First-principles data

rev-vdW-DF2 predicts that GeBi3SbTe7 (P3m1, trigonal) has a reciprocal of the direction-averaged inverse hole effective mass of 0.080 m_e. revPBE+D3(BJ) gives AlN (+1% biaxial (10-10) strain at constant perpendicular cell length) a reciprocal of the direction-averaged inverse hole effective mass of 0.673 m_e, a total energy per atom referenced to zero strain of 3.042 meV per atom and a mean biaxial stress (tension positive) of 4.633 GPa. DFT-PBE predicts that ZnHfO3 (Cm, monoclinic) has a reciprocal of the direction-averaged inverse hole effective mass of 2.868 m_e. DFT-PBEsol predicts that CaSnPbCl6 (P312) (+2.4% biaxial strain in the (0001) plane) has a reciprocal of the direction-averaged inverse hole effective mass of 0.814 m_e, a total energy per atom referenced to zero strain of 2.827 meV per atom and a mean biaxial stress (tension positive) of 0.706 GPa.